| compound | symmetry | system | theory | remark | result |
|---|---|---|---|---|---|
| H-terminated Si₀.₅Ge₀.₅(100)-(2×1) with one H per dimer atom | - | etch step (*Ge)SiH3 + *Ge-H → *Ge + *Ge + SiH4(g) (SiH4 leaving, with a neighbour's H; once the site has reacted with 2 H2), at the Si that starts bonded to H at 1.48, H at 1.48, H at 1.49 and Ge at 2.39 Å, whose 2.39 Å bond breaks, 1.22 nm² cell | RPBE//r2SCAN+rVV10 | not checked against measurements; may include the relief of strain in an etched pit; one random arrangement of the alloy | ΔE to the adsorbed products, before desorption 0.24 eV |
| hydroxylated (0001) surface of hexagonal La₂O₃ with 10.0 OH groups per nm² | - | surface O atom (bonded to 3 La, and to Al of the adsorbate; 0.3 Å below the adsorbate-free surface's top heavy atom) beside the adsorbed product of the step O-AlCl2* + H2O → O-AlCl(OH)* + HCl (earlier: AlCl3 monomer binds at O-H and loses Cl as HCl), coverage 0.83 per nm² | r2SCAN on r2SCAN+rVV10 geometries | one of several forms of this termination; the surface is metastable, as it has a lower form; the product may have lower forms; a little less sure, as it converged slowly | O Bader charge (core-hole state, incl. hole charge) -0.88 e |
| cyclo[CH(CH3)CH2CH2CH2CH2] adsorbed on Al-terminated D023-ZrAl3(110) | - | - | detailed balance with unit sticking on r2SCAN+rVV10//rev-vdW-DF2 | the same calculation in rev-vdW-DF2 missed its lab check on binding energies | lg(k_des/s⁻¹) at T = 200 °C 11.6; lg(k_des/s⁻¹) at T = 300 °C 12.3; lg(k_des/s⁻¹) at T = 400 °C 12.8 |
| gas-phase ligand exchange Ir(hfac)(CO)2 + BH3 → IrH(CO)2 + BH2OC(CF3)(CHC(CF3)(O)) | - | hfac: hexafluoroacetylacetonate | PBE0-D3(BJ)//ωB97X-D3(BJ) | not checked against measurements | TS enthalpy at 298 K relative to separated reactants (singlet pathway, step 2 of 2) -44.5 kJ mol⁻¹ |
| 4H-SiC | P6₃mc | substitutional Cl on the C site neighboring F in an interstitial position (Cl_C–Fᵢ), on the quasi-cubic site of C, net spin 0 μB at charge +2 and 1 μB at charge +1 | DD-r2SCAN | such values missed their lab check | Franck–Condon energy EFC in final charge state +2, from the ground-state geometry of initial charge state +1 0.74 eV; Huang–Rhys factor in charge state +2, starting from the geometry of charge state +1 14; effective phonon energy at charge +2, +2/+1 configuration coordinate 48 meV; Franck–Condon energy EFC in final charge state +1, from the ground-state geometry of initial charge state +2 0.46 eV; Huang–Rhys factor in charge state +1, starting from the geometry of charge state +2 9.5; effective phonon energy at charge +1, +2/+1 configuration coordinate 42 meV |
| hexagonal hafnium boride HfB₂ | P6/mmm | substitutional Ni on the Hf site (NiHf), rich limits set by the pure elements or spontaneous vacancies, ignoring other compounds | r2SCAN meta-GGA | not checked against measurements; may not be converged with the cell's size | dissolution energy of Ni from bulk Ni (Hf-rich) 4.40 eV; dissolution energy of Ni from bulk Ni (B-rich) 1.19 eV |
| hydroxylated MgO(111), with 13.1 bridging OH per nm² | - | recoil ejection of OH from the surface, kick along the outward normal to the group OH as a whole, which has 3 O-Mg bonds to the surface and whose O lies 0.96 Å below the highest atom, 0.91 nm² cell at 0 K, one trajectory after a recoil of 6.9 eV | r2SCAN molecular dynamics | the fragment may still share charge with the slab where its flight was stopped | force pulling the OH fragment back toward the surface at 54.31 fs 0.41 eV/Å |
| bare (1̄11)-oriented monoclinic ZrO₂ surface | - | ordered monolayer of the thiol C7H8S (R-SH → RS* + H*, R = benzyl, H* on a surface anion), 4.51 molecules per nm², 2 per cell | r2SCAN+rVV10 on rev-vdW-DF2 geometries | not checked against measurements; protons moved, so the layer isn't quite the equation's product | SAM formation energy per molecule vs the unfunctionalized surface and gas-phase precursor (negative if exothermic) -1.64 eV |
| Si₂Cl₆* → 2 SiCl₃* on Si-terminated Mo₃Si(110) with 3.0 PF₃/nm² preadsorbed | - | 1.35 nm² cell | optB88-vdW//rev-vdW-DF2 | the same calculation in rev-vdW-DF2 missed its lab check on clean surfaces' barriers; the layer rearranges into a higher form than its reference, and a lower one may exist; only an estimate, as no saddle converged; it binds differently on the clean surface; the clean surface's value is doubtful | TS energy shift, covered minus clean surface, gas-referenced 0.32 eV |
| adsorbate-free (0001) surface of the α polymorph of Al₂O₃ | - | band of the C-H stretch of CH3 bonded to N (the lower in wavenumber of 2 such; 4 modes per cell) at the reacting site after the step SiMe2(NMe2)2 → SiMe2(NMe2)* + NMe2*, 1.4 nm² cell | DFT (PBEsol) | other bonds also changed, which the equation doesn't show; the product may have lower forms | ⟨d⟩ of the stretching bonds 1.116 Å |
| the gas-phase reaction Mo(CO)5(PF3) → Mo(CO)5 + PF3 | - | - | a collision-limit estimate on PBE0-D3(BJ) | not checked against measurements | common logarithm of an upper bound on the high-pressure-limit rate constant in s⁻¹ at 200 °C 1.1; common logarithm of an upper bound on the high-pressure-limit rate constant in s⁻¹ at 300 °C 4.2; common logarithm of an upper bound on the high-pressure-limit rate constant in s⁻¹ at 400 °C 6.3 |
| freestanding polar orthorhombic (Pmn2_1) HfO₂ (101) slab with 6 cation layers | - | indexed on a 3.4 × 5.1 × 3.8 Å cell, with 2 H2O taken up on each face per 26 Å² cell, faces named by its polarization as cut | one-shot HSE06 on r2SCAN+rVV10 orbitals and geometries | not checked against measurements; the film left that phase as it relaxed, and what it became depends on the search | slab energy in excess of the bulk crystal and free H₂O at 0 K, divided by the total area of both surfaces -0.199 J m-2; energy with respect to the bulk monoclinic (P21/c) phase and isolated H₂O at 0 K 82.0 meV per cation |